Computed values

Calculations on Hf<sub>4</sub>SO<sub>7</sub> (space group P1, #1) (-2% strain applied along the [010] axis) with GGA-PBE (remark: doubtful) yield an effective mass of electrons of 1.02 m₀. With r²SCAN, we obtain for AlYLa<sub>2</sub>O<sub>6</sub> (space group P-6m2, #187) (in the La<sub>2</sub>ScAlO<sub>6</sub> lattice) an effective mass of electrons of 0.77 m₀. With GGA-PBEsol, we obtain for Ga<sub>3</sub>AlO<sub>6</sub> (space group Cm, #8) an effective mass of electrons of 0.27 m₀. With GFN1-xTB (tight binding), we obtain for SnSi4C5 (space group R3m) an effective mass of electrons of 0.60 m₀. With GGA-PBE, we obtain for an isolated sheet of YCl<sub>3</sub> (strained +1.5% along both in-plane axes) (remark: doubtful) an effective mass of electrons of 2.54 m₀. With GGA-PBEsol, we obtain for CaCd2P2 (space group P-3m1) (-1% biaxial strain in the (0001) plane) an effective mass of electrons of 0.11 m₀. With LDA+U, we obtain for SnTiCaSrO<sub>6</sub> (space group Pmmm, #47) an effective mass of electrons of 0.41 m₀. Calculations on Mg3ZnO4 (space group Cmmm) with LAK yield an effective mass of electrons of 0.33 m₀.